Formula & Symmetry & Method & Result \\
\hline
Cd2Yb3As2Se2 & R-3m, No. 166 & r2SCAN & K0 56 GPa \\
MgC7 & Cmmm, No. 65 & r2SCAN & formation energy from the elements 0.2 eV per atom \\